Simulation summary

[PBE0@PBE] orthorhombic Al3As2P (Imm2, no. 44), (010) slab, 11.9 Å slab: calculated smallest valence-to-conduction band gap at the same k-point = 2.912 eV
[GGA-PBEsol] ordered Ba0.8Ca0.2Te, (11-20) film, ~10 Å thick ({110} of the parent cubic lattice), outermost Ba replaced by Pb: calculated smallest valence-to-conduction band gap at the same k-point = 0.913 eV
[DFT-LDA] KPZn, (11-20) film, roughly 8 Å in thickness, outermost K sites occupied by Na: calculated smallest valence-to-conduction band gap at the same k-point = 1.362 eV
[r2SCAN meta-GGA] AgCdAlTe3 (Cm), (010) surface, 8.9 Å film: calculated smallest valence-to-conduction band gap at the same k-point = 1.927 eV